At the rev-vdW-DF2 level, the reaction Ta((CH3)3CN)(HN(CH3)2)N* → Ta((CH3)3CN)N* + HN(CH3)2* on N-terminated ε-TaN(10-11) (remark: the barrier may be far too high, as the path may not begin at the reactant's lowest pose; the saddle is mainly another motion than the bond's breaking) shows a Ta-N distance in the transition state (breaking bond) of 3.63 Å, a magnitude of the transition state's imaginary frequency (rigid slab) of 160 cm-1, a net Bader charge on the adsorbate in the transition state of -0.53 e and a zero-point correction to the forward barrier of -0.09 eV.